Calculated properties

With DFT-r2SCAN, we obtain for CuAlSi2As4 (Pc) a mean electron mass of 0.37 electron masses.

With DFT-r2SCAN, we obtain for the barium manganese phosphide BaMn2P2 (I4/mmm) a mean electron mass of 0.34 electron masses.

Calculations on LaMgAsI2 (P2/m) with r2SCAN+rVV10 yield a mean electron mass of 0.72 electron masses.

With r2SCAN+rVV10, we obtain for the thallium copper iodide TlCu2I3 (Cmcm) a mean electron mass of 0.30 electron masses.